Computed values

hydrogen-terminated silicon (100)-(2×1) with singly capped dimer atoms and 0.8 × 10¹⁴ cm⁻² of iodine in place of hydrogen, recoil ejection of SiI from the surface, outward momentum normal to the surface imparted to the entire SiI moiety, attached via 3 Si–Si bonds with its Si lying 2.29 Å beneath the topmost atom, 1.18 nm² simulation cell, 0 K by r2SCAN+rVV10 on r2SCAN geometries (remark: the same calculation in r2SCAN missed its lab check on differences between elements' cohesive energies) => frozen-geometry removal energy E_rem of neutral SiI 6.69 eV
rearranged form of amorphous HfO2 with F, then modified (O replaced by 2 F: 2.5 per nm²), recoil ejection of HfF4 from the surface, kick along the outward normal to the group HfF4 as a whole with ligands that it shared with its neighbours, which has 1 Hf-F, 1 Hf-O and 3 F-Hf bonds to the surface and whose Hf lies 1.86 Å below the highest atom, 1.19 nm² cell at 0 K by RPBE on r2SCAN geometries (remark: not checked against measurements; a learned potential made the glass) => frozen-geometry removal energy E_rem of neutral HfF4 8.93 eV